monoclinic Bi₂Sb₂SSeTe₄ in Cm by SevenNet-0+D3(BJ) (machine-learned potential) → atomic volume 30.3 Å³/atom
monoclinic Sn₅GeSi₃C₃ in Cm by CHGNet 0.3.0 (machine-learned potential) → atomic volume 20.5 Å³/atom
orthorhombic Al₆P₅As in C222 by BEEF-vdW → atomic volume 21.3 Å³/atom
Heusler Co₂MnGe, -4.5% biaxial strain in the (001) plane by PET-OMat-S (machine-learned potential) → atomic volume 11.4 Å³/atom
orthorhombic CBrN in Pmmn, at 4 GPa by r²SCAN+rVV10 → atomic volume 17.2 Å³/atom
tetragonal AlBAs₂ in P4̄m2 by DFT (LDA) → atomic volume 17.7 Å³/atom
CsNa2LaCl6 in R3 by r²SCAN+D3(BJ)-ATM → atomic volume 30.0 Å³/atom
trigonal Ga₂B₄As₃Sb₃ in P3m1 by DFT (r2SCAN) → atomic volume 18.9 Å³/atom